Simulation summary

rev-vdW-DF2 predicts that CH₂C(C)CH₂_ads on ruthenium (101̄1) has a minimum adsorbate–surface C–Ru distance of 2.02 Å, a longest C-C bond length in the adsorbate of 1.47 Å and a longest intra-adsorbate C-H bond length of 1.10 Å.